GeSi2 (P-3m1), -3.6% biaxial strain in the (0001) plane, other dimensions held / GFN1-xTB (tight binding) / elastic strain energy 41.31 meV/atom / average in-plane stress (tensile positive) -8.850 GPa
AlNbB4 (Pmmm, No. 47), -1.2% (100) biaxial strain / PET-MAD-S 1.6 (machine-learned potential) / elastic strain energy 4.315 meV/atom / average in-plane stress (tensile positive) -6.457 GPa
Te2V2O9 (Fdd2), +1.5% biaxial strain in the (001) plane / PET-OMat-S (machine-learned potential) / elastic strain energy 1.032 meV/atom / average in-plane stress (tensile positive) 0.687 GPa
WTiO4 (Cmmm), -2% uniaxial strain along [100] / PET-OMAD-S (machine-learned potential) / elastic strain energy 6.435 meV/atom / longitudinal stress in uniaxial tension (+) or compression (−) -9.660 GPa
AlBN2 (P3m1, No. 156), [0001] axis strained by +2.4%, remaining dimensions unchanged / PBE / elastic strain energy 9.127 meV/atom / longitudinal stress in uniaxial tension (+) or compression (−) 14.19 GPa
ordered Cd0.5Hg0.5InAlO4 (Pm, No. 6), -2.4% equibiaxial strain in (001), other strain components zero / PBE / elastic strain energy 15.38 meV/atom / average in-plane stress (tensile positive) -8.237 GPa
cubic perovskite cesium cadmium fluoride (Pm-3m, No. 221), +2% (001) biaxial strain / SevenNet-0 (machine-learned potential) / elastic strain energy 4.576 meV/atom / average in-plane stress (tensile positive) 1.849 GPa
TiHf2Se6, free-standing 2D crystal, uniaxial ε = +2% along the shortest lattice translation / PET-OMat-S (machine-learned potential) / elastic strain energy 2.989 meV/atom / σ2D (uniaxial, tensile positive) 1.199 N/m
In2SbBi (P4mm, No. 99), +1.5% (001) biaxial strain / PBE+D3(BJ) / elastic strain energy 2.594 meV/atom / average in-plane stress (tensile positive) 0.941 GPa
PbGe7 (Pmm2), +1.5% shear strain between [100] and [010] / PET-OMat-S (machine-learned potential) / elastic strain energy 0.439 meV/atom / shear component of the stress tensor 0.343 GPa
Mn3Co2Ni (P4/mmm), -0.8% biaxial strain in the (001) plane / PET-OMat-S (machine-learned potential) / elastic strain energy 1.045 meV/atom / average in-plane stress (tensile positive) -1.751 GPa
SnGe2Se3 (C2/m, No. 12), +2.25% (010) biaxial strain / HSE06 (remark: doubtful: it includes the strain energy of another functional's geometry) / elastic strain energy 9.072 meV/atom
ordered Cd0.5Zn0.5O (P-4m2, No. 115), +0.5% (100) biaxial strain / PBE / elastic strain energy 0.313 meV/atom / average in-plane stress (tensile positive) 0.797 GPa
SnZrSr2O6 (I4/m, No. 87), +1% (110) biaxial strain / PET-OMat-S (machine-learned potential) / elastic strain energy 2.641 meV/atom / average in-plane stress (tensile positive) 3.001 GPa
ordered GaAs0.8Sb0.2 (Cm, No. 8), [010] axis strained by +3%, remaining dimensions unchanged / PET-OMat-S (machine-learned potential) / elastic strain energy 7.156 meV/atom / longitudinal stress in uniaxial tension (+) or compression (−) 2.994 GPa
NbHf5C6 (C2/m, No. 12), +2% (001) biaxial strain / MACE-MPA-0 (machine-learned potential) / elastic strain energy 18.18 meV/atom / average in-plane stress (tensile positive) 11.38 GPa